Calculated properties

AlN(0001) fully covered by NH$_{2}$ and NH$_{3}$ in a 3:1 ratio, one per top Al site, methoxo(methyl)bis(methylcyclopentadienyl)hafnium adsorbed, surface cell area 1.00 nm², p = 10 Pa by transition-state theory on r2SCAN+rVV10 (remark: not checked against measurements; the polar slab has an unscreened field) → log10 of the equilibrium fractional coverage by the intact molecule, ignoring reactions (250 °C) -7.1
V_O near the SiO$_{2}$/4H-SiC(1$\bar{1}$00) interface, at a depth of 4.6 Å in amorphous SiO$_{2}$ from interface 2, 2-fold coordinated by Si by TASK (remark: one site in one model; the same calculation in HSE06 missed its lab check) → effective correlation energy U (charge 0) 1.48 eV, effective correlation energy U (charge -1) 0.45 eV